| Compound | Space group | Method | Theoretical band gap [eV] |
|---|---|---|---|
| Re2CoAl3 | P4/mmm | LDA | 0.0 |
| Cu2SiSeTe2 | Cmc21 | HSE06 | 1.0 |
| La2TeSeS | P2/m | LDA | 1.1 |
| Cu3AgPd2 | P4/mmm | HISS | 0.0 |